GaBSb$_{2}$ (space group P3m1, no. 156)
functional: DFT (PBEsol)
electronic density of states near the Fermi level (within about 0.2 eV): 0.107 states/eV per atom

Mn$_{2}$SbBi (space group P$\bar{6}$m2, no. 187)
functional: DFT (PBE)
electronic density of states near the Fermi level (within about 0.2 eV): 0.538 states/eV per atom
spin polarization around the Fermi energy: 0.78 %
maximum spin magnetic moment on a single atom: 3.419 Bohr magnetons